aqueous cleavage of the Sn-O bond of Sn(OH)3-OGa(OH)2(H2O) (a cluster model of an oxide of In, Ga, Zn or Sn, such as IGZO or ITO) by H2O2 (keeping its O-O bond), explicit solvation by 3 extra H2O, etchant conc. 1 M, alternate mechanism to the lowest found, via initial addition of the new ligand to the metal | r²SCAN-D4/SMD//B3LYP-D4 (remark: this method missed its lab check; the metal has fewer neighbors than in many solids, so may react far more easily than its film; the metal may hold too few waters; ωB97M-V's barriers on metals are below measured ones; forms with a further bridge, which can be much lower, were left out) | Gibbs energy barrier at 25 °C (largest rise from the reactants or any minimum reached first): 51.6 kJ/mol
the aqueous cleavage of the Si-O bond of Si(OH)3-OTi(OH)3 (a cluster model of a silicate of Ti) by HF, 3 further explicit waters, etchant at 1 mol/L, associative path | LC-ωPBE-D3(BJ)/SMD//B3LYP-D4 (remark: this method missed its lab check; the metal has fewer neighbors than in many solids, so may react far more easily than its film; the metal may hold too few waters; forms with a further bridge, which can be much lower, were left out) | Gibbs energy barrier at 25 °C (largest rise from the reactants or any minimum reached first): 40.2 kJ/mol | log10 of the Eyring rate per bond in s⁻¹ (25 °C, 1 mol/L of etchant): 5.8
aqueous Ge–Si hydrolysis (cluster: GeH3-SiH3, model for: SiGe, reagent: H2O, assisting species: H3PO4), adduct-free direct pathway, 1 M etchant, 3 added explicit waters | ωB97M-V/C-PCM//B3LYP-D4 (remark: this method missed its lab check; ωB97M-V's barriers for Ge and SiGe are far above those from measured etch rates) | Gibbs energy barrier at 25 °C (largest rise from the reactants or any minimum reached first): 203.8 kJ/mol | log10 of the Eyring rate per bond in s⁻¹ (25 °C, 1 mol/L of etchant): -22.9
cleavage of the Si–O bond by aqueous OH⁻ in the Si(OH)3-OSi(OH)2F cluster model of SiO2, 3 additional explicit H₂O, etchant at 1 mol L⁻¹, associative reaction path | ωB97M-V/SMD//B3LYP-D4 (remark: this method missed its lab check) | Gibbs energy barrier at 25 °C (largest rise from the reactants or any minimum reached first): 68.2 kJ/mol | log10 of the Eyring rate per bond in s⁻¹ (25 °C, 1 mol/L of etchant): 0.9 | log10 of the second-order Eyring rate constant per bond in L mol⁻¹ s⁻¹ (25 °C, dilute limit): 8.5
aqueous reaction of H3PO4 plus H3O⁺ with B(OH)F-OSi(OH)3 (a cluster representing borosilicate glass) that breaks the B-O bond, 3 additional explicit water molecules, 1 M preassociated etchant, associative pathway | LC-ωPBE-D3(BJ)/SMD//B3LYP-D4 (remark: this method missed its lab check) | Gibbs energy barrier at 25 °C (largest rise from the reactants or any minimum reached first): 54.7 kJ/mol | log10 of the Eyring rate per bond in s⁻¹ (25 °C, 1 mol/L of preassociated etchant): 3.2
the aqueous cleavage of the Sn-O bond of SnF3-OSi(OH)3 (a cluster model of a silicate of Sn) by F⁻, 3 further explicit waters, etchant at 1 mol/L, a path on which the metal first binds the new group | PBE0-D3(BJ)/SMD//B3LYP-D4 (remark: this method missed its lab check; rough, as its top isn't a saddle; the metal has fewer neighbors than in many solids, so may react far more easily than its film; the metal may hold too few waters; ωB97M-V's barriers on metals are below measured ones; forms with a further bridge, which can be much lower, were left out) | Gibbs energy barrier at 25 °C (largest rise from the reactants or any minimum reached first): 62.7 kJ/mol | log10 of the Eyring rate per bond in s⁻¹ (25 °C, 1 mol/L of etchant): 1.8
aqueous Si-Si bond oxidation by H2O2 with added HF in the SiH(SiH3)F-SiH3 cluster used to model silicon, multi-step oxidation pathway, 3 extra explicit waters, 1 mol L⁻¹ pre-associated etchant | r²SCAN-D4/SMD//B3LYP-D4 (remark: this method missed its lab check) | Gibbs energy barrier at 25 °C (largest rise from the reactants or any minimum reached first): 46.2 kJ/mol | log10 of the Eyring rate per bond in s⁻¹ (25 °C, 1 mol/L of preassociated etchant): 4.7
the aqueous cleavage of the Ge-Ge bond of GeH3-GeH3 (a cluster model of germanium) by HF2⁻ with NH4⁺, 3 further explicit waters, etchant at 1 mol/L, its parts already together, direct path with no adduct | LC-ωPBE-D3(BJ)/SMD//B3LYP-D4 (remark: this method missed its lab check; ωB97M-V's barriers for Ge and SiGe are far above those from measured etch rates) | Gibbs energy barrier at 25 °C (largest rise from the reactants or any minimum reached first): 157.8 kJ/mol | log10 of the Eyring rate per bond in s⁻¹ (25 °C, 1 mol/L of preassociated etchant): -14.9
Si(OH)3-C2H5 cluster (modelling a low-k film, as deposited or after a plasma) undergoing H3O⁺-assisted hydrolysis of its Si-C bond in water, 3 additional explicit water molecules, 1 M etchant, direct pathway without an adduct, not the lowest path found | ωB97M-V/C-PCM//B3LYP-D4 (remark: this method missed its lab check; probably too high, as the hydronium must stay beside the bond) | Gibbs energy barrier at 25 °C (largest rise from the reactants or any minimum reached first): 178.7 kJ/mol
aqueous oxidation of the SiH2-Si back bond at an edge site of an H-capped Si10 cluster modelling silicon (100), by H2O2 with NH3, multi-step oxidation pathway, 3 extra explicit waters, 1 mol L⁻¹ pre-associated etchant | PBE0-D3(BJ)/SMD//B3LYP-D4 (remark: this method missed its lab check) | Gibbs energy barrier at 25 °C (largest rise from the reactants or any minimum reached first): 75.9 kJ/mol | log10 of the Eyring rate per bond in s⁻¹ (25 °C, 1 mol/L of preassociated etchant): -0.5
Cd–S bond oxidation in Cd(OH)(H2O)2-SH (CdS cluster model) by aqueous H2O2, 3 further explicit waters, etchant at 1 mol/L, a second alternative to the lowest path found, multistep oxidation | ωB97M-V/SMD//B3LYP-D4 (remark: this method missed its lab check; a structure keeps a stray imaginary mode; probably too high, as this functional overestimates saddles with a long O-O bond; the metal has fewer neighbors than in many solids, so may react far more easily than its film; the metal may hold too few waters; ωB97M-V's barriers on metals are below measured ones) | Gibbs energy barrier at 25 °C (largest rise from the reactants or any minimum reached first): 135.9 kJ/mol
acidic Mo–O hydrolysis (cluster: MoO2(OH)-OMoO2OH, model for: MoO3, etchant: aq. H3O⁺), without additional explicit water molecules, etchant 1 mol L⁻¹, hydrolysis route | ωB97M-V/C-PCM//B3LYP-D4 (remark: this method missed its lab check; rough, as its top isn't a saddle; the metal has fewer neighbors than in many solids, so may react far more easily than its film; the metal may hold too few waters; with so few waters the barrier may be far off; ωB97M-V's barriers on metals are below measured ones; forms with a further bridge, which can be much lower, were left out) | Gibbs energy barrier at 25 °C (largest rise from the reactants or any minimum reached first): 79.5 kJ/mol | log10 of the Eyring rate per bond in s⁻¹ (25 °C, 1 mol/L of etchant): -1.1
Si–H bond of Si(GeH3)3–H, a SiGe cluster model, cleaved by F⁻ with NH4⁺ in water, 3 additional explicit water molecules, 1 M preassociated etchant, associative pathway | ωB97M-V/C-PCM//B3LYP-D4 (remark: this method missed its lab check) | Gibbs energy barrier at 25 °C (largest rise from the reactants or any minimum reached first): 107.9 kJ/mol | log10 of the Eyring rate per bond in s⁻¹ (25 °C, 1 mol/L of preassociated etchant): -6.1
aqueous-phase scission of the silicon–oxygen bond in Si(OH)3-OSi(OH)2F (a molecular model for SiO2) by the F⁻ ion, 3 additional explicit H₂O, etchant at 1 mol L⁻¹, associative reaction path | PBE0-D3(BJ)/SMD//B3LYP-D4 (remark: this method missed its lab check) | Gibbs energy barrier at 25 °C (largest rise from the reactants or any minimum reached first): 55.4 kJ/mol | log10 of the Eyring rate per bond in s⁻¹ (25 °C, 1 mol/L of etchant): 3.1
Si-H bond oxidation by peracetic acid (CH3CO3H) together with HF in water, with the Si(SiH3)(OH)2-H cluster representing silicon, multi-step oxidation pathway, 3 extra explicit waters, 1 mol L⁻¹ pre-associated etchant | ωB97M-V/SMD//B3LYP-D4 (remark: this method missed its lab check) | Gibbs energy barrier at 25 °C (largest rise from the reactants or any minimum reached first): 102.6 kJ/mol | log10 of the Eyring rate per bond in s⁻¹ (25 °C, 1 mol/L of preassociated etchant): -5.2
aqueous oxidation of the Si-Sb bond of SiH2(OH)-SbH2 (a cluster model of antimony-doped silicon) by peracetic acid with HF, 3 additional explicit water molecules, 1 M preassociated etchant, single-step oxidation | r²SCAN-D4/SMD//B3LYP-D4 (remark: this method missed its lab check) | Gibbs energy barrier at 25 °C (largest rise from the reactants or any minimum reached first): 57.4 kJ/mol | log10 of the Eyring rate per bond in s⁻¹ (25 °C, 1 mol/L of preassociated etchant): 2.7